First-principles data

r2SCAN gives GdBi (P4/mmm, no. 123) a magnetic moment per atom of 3.81 Bohr magnetons per atom.
r2SCANh gives Ag4Bi2O5 (Pnna, no. 52) a magnetic moment per atom of 0.00 Bohr magnetons per atom.